PBEsol predicts that Ca2IrN2Rh in Pmmm (on the lattice of Sr2IrRhN2) has a wavenumber of the lowest-lying optical phonon at the Brillouin zone centre (negative if imaginary) of 58.06 cm^-1. PBEsol gives AlGaO4Rb2 in I-4 a low-frequency dielectric constant of 9.